1. Na3PbTi2(CN2)6 (space group R3): r²SCAN E_form -0.48 eV/atom
2. B4CN4 (space group R-3c): r2SCAN+rVV10 E_form -1.19 eV/atom
3. Ba2Ru2O7 (space group Ima2, no. 46): r²SCAN E_form -1.86 eV/atom
4. CaGe2Br6 (space group P-31m, no. 162): r²SCAN E_form -1.11 eV/atom
5. MgCuAs (space group Pnma): r²SCAN E_form -0.43 eV/atom
6. TiV2O5 (space group C2/c, no. 15): r2SCAN+U E_form -2.79 eV/atom
7. Sr2Cu3Co2N3 (space group P4mm): r²SCAN E_form -0.28 eV/atom
8. HfNb3S2 (space group Pmma, no. 51): r²SCAN E_form -0.93 eV/atom
9. Ge3MoN3 (space group P-3m1, no. 164): r²SCAN E_form -0.18 eV/atom
10. LaHfO (space group Pbcm): r²SCAN E_form -2.02 eV/atom
11. Sc7N (space group P21, no. 4): r²SCAN E_form -0.50 eV/atom
12. ZrAg3Si (space group C2/m, no. 12): r²SCAN E_form -0.35 eV/atom